In2TeSe [P4/mmm], (110) surface, 15.3 Å film by PBE => work function 4.3 eV
orthorhombic PtSi (1 0 0), 11.1 Å slab by optB88-vdW => work function 5.0 eV; vs measured: PtSi (Pnma): work function 5.4 eV (300 K)
HfC, (001) film, about 12 Å thick, with V for the outermost Hf by PBEsol => work function 4.5 eV
NbN, thin (11-20)-oriented layer, roughly 7 Å in thickness, outermost Nb sites occupied by Ta by HSE06 (remark: doubtful: this k-mesh is coarse for a metal) => work function 4.6 eV